First-principles data

Task: estimate the HSE06 + Boltzmann transport with a constant mean free path result for L12 Ni3Ge (Pm-3m) (r2SCAN structure) (remark: not checked against measurements).
Answer: transverse orbital magnetoresistance Δρ/ρ (averaged over three axes, with field times mean free path at 100 T nm) 1.1 %, transverse orbital magnetoresistance Δρ/ρ (averaged over three axes, with field times mean free path at 1000 T nm) 41 %, longitudinal orbital magnetoresistance Δρ/ρ (averaged over three axes, with field times mean free path at 100 T nm) 0.25 % and longitudinal orbital magnetoresistance Δρ/ρ (averaged over three axes, with field times mean free path at 1000 T nm) 3.8 %

Task: estimate the LAK + Boltzmann transport with a constant mean free path result for D024 HfPd$_{3}$ (r2SCAN lattice parameters and atomic positions) (remark: not checked against measurements).
Answer: transverse orbital magnetoresistance Δρ/ρ (averaged over three axes, with field times mean free path at 100 T nm) 0.82 %, transverse orbital magnetoresistance Δρ/ρ (averaged over three axes, with field times mean free path at 1000 T nm) 36 %, longitudinal orbital magnetoresistance Δρ/ρ (averaged over three axes, with field times mean free path at 100 T nm) 0.14 % and longitudinal orbital magnetoresistance Δρ/ρ (averaged over three axes, with field times mean free path at 1000 T nm) 3.7 %

Task: estimate the LAK + Boltzmann transport with a constant mean free path result for Mo$_{3}$NPt$_{2}$ (P4$_{1}$32) (r2SCAN lattice parameters and atomic positions) (remark: not checked against measurements).
Answer: transverse orbital magnetoresistance Δρ/ρ (averaged over three axes, with field times mean free path at 100 T nm) 3.7 %, transverse orbital magnetoresistance Δρ/ρ (averaged over three axes, with field times mean free path at 1000 T nm) 120 %, longitudinal orbital magnetoresistance Δρ/ρ (averaged over three axes, with field times mean free path at 100 T nm) 1.2 % and longitudinal orbital magnetoresistance Δρ/ρ (averaged over three axes, with field times mean free path at 1000 T nm) 18 %

Task: estimate the PBEsol + Boltzmann transport with a constant mean free path result for BaCu8P4 (I4/m) (r2SCAN structure) (remark: not checked against measurements).
Answer: transverse orbital magnetoresistance Δρ/ρ (averaged over three axes, with field times mean free path at 100 T nm) 2.4 %, transverse orbital magnetoresistance Δρ/ρ (averaged over three axes, with field times mean free path at 1000 T nm) 50 %, longitudinal orbital magnetoresistance Δρ/ρ (averaged over three axes, with field times mean free path at 100 T nm) 1.4 % and longitudinal orbital magnetoresistance Δρ/ρ (averaged over three axes, with field times mean free path at 1000 T nm) 23 %